Simulation summary

Task: estimate the rev-vdW-DF2 result for the reaction Ru(C6H6)(tmm)(g) + 4 (CH3)2NNH2(g) → Ru(s) + C6H6(g) + 4 CH3NCH2(g) + 4 HCN(g) + 7 H2(g) (tmm: trimethylenemethane) (remark: this method missed its lab check, putting depositions too far uphill).
Answer: electronic reaction energy 5.81 eV, reaction free energy with each gas at 1 bar (200 °C) -3.78 eV, reaction free energy with each gas at 1 bar (300 °C) -5.37 eV and reaction free energy with each gas at 1 bar (400 °C) -6.97 eV

In experiments on MoSi2 (I4/mmm), the work function is 4.73 eV.
Task: estimate the optB88-vdW//rev-vdW-DF2 result for a (001)-oriented molybdenum disilicide surface (No. 139) (outer planes as cut: Si/Si/Mo/Si at depths of 0.0/1.3/2.6/3.9 Å, axes: 3.2 × 3.2 × 7.9 Å) (remark: not checked against measurements).
Answer: work function 5.3 eV

Task: estimate the rev-vdW-DF2 result for the band of the Si-B stretch of BH2 bonded to Si (mixed with the motion of the slab's own bonds; one mode per cell) at the reacting site after the step BH3(g) → BH2* + H* (at two bonded surface atoms (bare Si and bare Si)) on Si(110) covered with hydrogen except at the reacting site (cell area 1.3 nm²) (remark: not checked against measurements; the product may have lower forms).
Answer: infrared intensity (per cell, field normal to the surface) 1.2 km/mol

Q: What does LAK on r2SCAN geometries give for an O atom (bonded to 2 In and 2 Zn at 2.02 to 2.19 Å) in amorphous InGaZnO4 (cooled at 3 K/ps) (defect-free, quenched sample 2) (remark: such values missed their lab check; a learned potential made the glass)?
A: The quadrupole coupling C_Q of ¹⁷O is -2.69 MHz.